Calculations on the reaction H2O(g) → O(surface) + H2(g) on initially bare Ru(10-10), after adsorbing 17.4 O per nm² (0.92 nm² cell) with r2SCAN+rVV10 (remark: this method missed its lab check; a rebuilt layer, which a real surface needn't reach; r2SCAN+rVV10's magnetism here may be an artefact) yield a mean reaction energy (from zero up to this coverage) of 0.34 eV.

With r2SCAN+rVV10, we obtain for the reaction H(g) → H(surface) on clean Al(100) surface after uptake of 3.1 H atoms/nm² (1.27 nm^2 surface supercell) (remark: this method missed its lab check) a mean reaction energy (from zero up to this coverage) of -2.36 eV.

Calculations on the reaction HF(g) → HF(surface, split or whole) on initially bare Si0.5Ge0.5(100), with buckled dimers (p(2×2)), after adsorbing 3.3 HF per nm² (1.23 nm^2 surface supercell) with rev-vdW-DF2//r2SCAN+rVV10 (remark: r2SCAN+rVV10 missed its lab check on metals; one random arrangement of the alloy) yield a mean reaction energy (from zero up to this coverage) of -2.33 eV and a mean reaction energy (from 1.6 per nm² up to this coverage) of -2.29 eV.

Calculations on the reaction HF(g) → HF(surface, split or whole) on hydroxylated α-Al2O3(0001) with 15.3 bridging OH/nm², after adsorption of 0.7 HF/nm² (1.37 nm^2 surface supercell) with RPBE//r2SCAN+rVV10 (remark: not checked against measurements; a rebuilt layer, which a real surface needn't reach) yield a mean reaction energy (from zero up to this coverage) of -1.06 eV.